First-principles data

Formula & Symmetry & Case & Functional & Remark & Result \\
\hline
α-cristobalite SiO2(101) with 4.9 single silanols per nm² & - & band of the Si-O stretch of O bonded to Mo and Si (mixed with the Mo-O stretch of O bonded to Mo and Si; one mode per cell) at the reacting site after the step O-MoOCl3* + NH3 → O-MoOCl2(NH2)* + HCl (earlier: MoOCl4 binds at O-H and loses Cl as HCl), 1.6 nm² cell & r²SCAN+rVV10 & such values missed their lab check in r2SCAN+rVV10; the product may have lower forms & ω$_{harm}$ 1013 cm-1; harmonic frequency with H replaced by D 1006 cm-1 \\
bare monoclinic HfO2(-111) & - & band of the Hf-Cl stretch of Cl bonded to Hf (one mode per cell) at the reacting site after the step HfCl3* → HfCl2* + Cl* (earlier: HfCl4 dissociates at its bond to Cl), 1.3 nm² cell & GGA-PBEsol & such values missed their lab check in r2SCAN+rVV10; the product may have lower forms; less sure, as it couples to atoms that were held & ω$_{harm}$ 383 cm-1 \\
hydroxylated α-Al$_2$O$_3$(0001) (15.3 bridging OH/nm²) & - & band of the C-H stretch of CH bonded to two C (5 modes per cell) at the reacting site after the step O-H* + SiPh(OMe)3 → O-SiPh(OMe)2* + MeOH, cell covering 1.4 square nanometres & rev-vdW-DF2 & such values missed their lab check in r2SCAN+rVV10; the product may have lower forms & intensity-weighted band center in the harmonic approximation 3080 cm-1 \\
h-boron nitride & P6$_3$/mmc, No. 194 & antisite N on the B sublattice complexed with antisite B on the N sublattice (N$_\text{B}$–B$_\text{N}$), at the measured lattice, charge 0, C1 but nearly Cs symmetry, local vibrational mode: the only one, shared by the defect's B and N & r²SCAN & - & harmonic vibrational wavenumber 1693 cm-1; harmonic wavenumber for a supercell of 96 lattice sites with single-k-point sampling 1695 cm-1; localised-mode wavenumber in the harmonic approximation for ¹⁵N rather than ¹⁴N on the defect's N site 1670 cm-1; harmonic local-mode frequency with boron-10 substituted for the defect's boron-11 atom 1735 cm-1 \\